[PW91] Ni2GaBi [No. 31], uniaxial [001] strain of -0.75%: mean density of states in a window of roughly ±0.2 eV centred on EF = 0.609 states/eV per atom